| Compound | Space group | Case | Theory | Remark | Result | expt. |
|---|---|---|---|---|---|---|
| Ni | Fm-3m | (001) surface, 10.4 Å film | GGA-PBE | doubtful: it includes the strain energy of another functional's geometry | surface energy 2.26 J/m2 | Ni (Fm-3m): mean surface energy 1.9 J/m² (at high temperature, weighted wire creep) |
| S2Se2VW | #156 | - | PBE+D3(BJ) | - | density of states within about 0.4 eV of the Fermi level 0.290 states/eV per atom; spin polarisation near the Fermi level -21.61 %; largest spin moment on one atom 0.757 μB | - |
| Cd3CoSe4 | #38 | - | PET-OMat-S (machine-learned potential) | - | elastic Debye temperature 199.9 K | - |
| N3Sc2V | #164 | (10-10) surface plane, thickness t = 10.7 Å | GGA-PBE | - | density of states within about 0.2 eV of the Fermi level 0.417 states/eV per atom | - |
| As2CaCo2 | #139 | - | r²SCAN | - | calculated band gap 0.00 eV | - |
| HfScSi | #194 | (11-20) surface plane, thickness t = 9.3 Å | optB88-vdW | doubtful: it includes the strain energy of another functional's geometry | surface energy 1.46 J/m2 | - |
| InMo3Te3 | #176 | - | GGA-PBE | - | bulk modulus 33 GPa | - |
| AlNZr2 MAX phase | - | - | GGA-PBE | - | density of states within about 0.4 eV of the Fermi level 0.381 states/eV per atom | - |
| CsRbNi2Cl6 | P-6m2 | - | GGA-PBE | - | density 3.342 g/cm³; mean distance to the nearest neighbour 2.658 Å; lattice constant a 7.244 Å; lattice constant c 5.996 Å; mean distance from Rb to its 12 nearest neighbours 3.698 Å; mean distance from Cs to its 12 nearest neighbours 3.700 Å | - |
| In2TeS | Pmn21 | (100) surface, 4.2 Å film | rev-vdW-DF2 | - | ionization potential 5.46 eV | - |
| α-LiAlO2 | R-3m | (11-20) surface, 4.2 Å film | GGA-PBE | - | ionization potential 5.26 eV | - |
| hcp cobalt metal | #194 | (0001) surface plane, thickness t = 4.0 Å | PET-OMat-S (machine-learned potential) | - | surface energy 2.09 J/m2 | Co (β (HCP), P63/mmc): mean surface energy 2.1 J/m² |
| Cd3SSe2 | #146 | - | r²SCAN | - | formation energy -0.76 eV/atom | - |
| ordered Mg0.5Cd0.5S | #156 | - | r2SCAN+D4 | - | volume 23.8 Å³/atom | - |
| CdPb3Sn2Te6 | #65 | - | GGA-PBEsol | - | density of states within about 0.4 eV of the Fermi level 0.116 states/eV per atom | - |
| AgGaNBr | R3m | (11-20) surface, 8.3 Å film | r²SCAN | - | ionization potential 6.35 eV | - |
| BInP2 | #160 | (11-20) surface plane, thickness t = 5.5 Å | PET-OMat-S (machine-learned potential) | - | surface energy 0.14 J/m2 | - |
| ordered Sn0.5Ge0.4Si0.1 | #8 | Sb_Sn (site 3 of 5), 1 out of 15 | GGA-PBEsol | - | substitution energy 0.31 eV | - |
| brucite-type H2NiO2 | - | neutral Vac_Ni, +0.75% biaxial strain in the (0001) plane, 45-atom supercell | PBEsol+U | - | net spin moment of the cell 14 μB; largest spin moment on one atom 1.668 μB | - |
| HfN6Ti2Zr3 | #8 | neutral Vac_N (next to 2 Hf, 2 Ti and 2 Zr), 36-atom simulation cell | GGA-PBEsol | - | mean outward shift of the defect site's first shell of neighbours 0.067 Å; largest shift of a host atom 0.121 Å | - |
| ordered Sn0.5Si0.5O2 | #82 | - | PET-OMAD-S (machine-learned potential) | - | volume 17.8 Å³/atom | - |
| As2CCa2Y2 | #187 | (11-20) surface plane, thickness t = 4.2 Å | PET-OMat-S (machine-learned potential) | - | surface energy 0.58 J/m2 | - |
| magnesium metagermanate | #12 | (001) surface plane, thickness t = 17.8 Å | GGA-PBE | - | mean distance to the nearest neighbour 1.882 Å; distance between the film's outermost nuclei 16.26 Å | - |
| Te4TiV | #10 | free-standing 2D crystal, 1L | PBE+D3(BJ) | - | mean distance to the nearest neighbour 2.720 Å; height between the outermost atoms 3.561 Å; lattice constant a 3.629 Å; lattice constant b 6.209 Å | - |
| AuLa | #63 | (010) surface plane, thickness t = 17.0 Å | GGA-PBEsol | - | work function 2.73 eV | - |
| MoO3 | - | Ta substituting for Mo in a sheet, 12.5% Ta | GGA-PBEsol | - | net spin moment of the cell 1 μB; largest spin moment on one atom 0.541 μB | - |
| B2NP | R3m | (11-20) surface, 8.6 Å film | DFT-LDA | - | surface energy 0.79 J/m2 | - |
| CGe2Si3 | #156 | (11-20) surface plane, thickness t = 7.3 Å | GGA-PBE | doubtful: it includes the strain energy of another functional's geometry | surface energy 0.55 J/m2 | - |
| yttrium oxyselenide | #139 | - | GGA-PBEsol | - | static dielectric constant 32.1 | - |
| cubic strontium disilicide | - | (001) surface plane, thickness t = 9.7 Å | r²SCAN | - | work function 3.58 eV | - |
| Ge4SSnTe4 | #8 | Sb_Te (site 4 of 4), 1 out of 12 | GGA-PBE | doubtful: it includes the strain energy of another functional's geometry | substitution energy 0.72 eV | - |
| TiS | P63/mmc | (10-10) surface, 11.0 Å film | GGA-PBEsol | doubtful: it includes the strain energy of another functional's geometry | surface energy 1.31 J/m2 | - |